First-principles data

At the PET-OMat-S (machine-learned potential) level, Mg2SSe (space group R-3m) (+2.4% biaxial strain in the (11-20) plane) shows a strain-induced change in total energy of 9.164 meV/atom and an average in-plane stress (tensile positive) of 3.101 GPa.
At the r2SCAN meta-GGA level, ordered InP0.6As0.4 (space group Cm, #8) (-0.5% uniaxial strain along [001]) shows a strain-induced change in total energy of 0.220 meV/atom and a σ_uniaxial (tensile > 0) of -0.525 GPa.
At the SevenNet-l3i5 (machine-learned potential) level, rutile cobalt(II) fluoride (+1.6% biaxial strain in the (001) plane, other dimensions held) shows a strain-induced change in total energy of 3.543 meV/atom and an average in-plane stress (tensile positive) of 2.787 GPa.
According to MACE-MPA-0 (machine-learned potential), Ti4HgPbC2 (space group P-6m2) (+1% biaxial strain in the (11-20) plane) has a strain-induced change in total energy of 2.429 meV/atom and an average in-plane stress (tensile positive) of 2.500 GPa.